{"formula": "cyclo[SiSiSi]* ring opening to SiSiSi* over Ru(10-15)", "xc": "harmonic transition-state theory on optB88-vdW//rev-vdW-DF2", "remark": "the same calculation in rev-vdW-DF2 missed its lab check on barriers; an adsorbate's atoms are at most weakly bonded to each other", "log₁₀ of the forward rate constant k_f (s⁻¹) at 200 °C": 3.3, "log₁₀ of the forward rate constant k_f (s⁻¹) at 300 °C": 5.0, "log₁₀ of the forward rate constant k_f (s⁻¹) at 400 °C": 6.1, "common logarithm of the rate constant of the back reaction in s⁻¹ at 300 °C": -2.5}